Q: What does PBEsol give for LiZn4PBi2 (space group P4/mmm) (remark: doubtful)?
A: The density of states within about 0.2 eV of the Fermi level is 0.182 states/eV per atom.

Q: What does TPSS give for Au3Sn (space group Fm-3m) (on the lattice of Au3Pb)?
A: The density of states within about 0.2 eV of the Fermi level is 0.198 states/eV per atom and the mean Fermi velocity is 11.65 10⁵ m/s.

Q: What does r2SCAN+D3(BJ) give for YBr (space group P-3m1)?
A: The density of states within about 0.2 eV of the Fermi level is 1.379 states/eV per atom and the mean Fermi velocity is 2.018 10⁵ m/s.

Task: estimate the SCAN result for As2OTe2 (space group P4/nmm) (at 2 GPa) (remark: doubtful).
Answer: density of states within about 0.2 eV of the Fermi level 0.127 states/eV per atom